{"compound": "loss of H⁺ from [Ga(C2O4)(H2O)4]⁺ to give [Ga(C2O4)(OH)(H2O)3] in water", "system": "ligand, in any protonation state: oxalate", "method": "ωB97M-V/SMD//B3LYP-D4 with 12 explicit outer waters plus a DLPNO-CCSD(T) correction found without them", "remark": "the same calculation in ωB97M-V/SMD missed its lab check; the method's mean absolute error on like measurements is 1.9 log units", "pK_a at 25 °C": 4.6}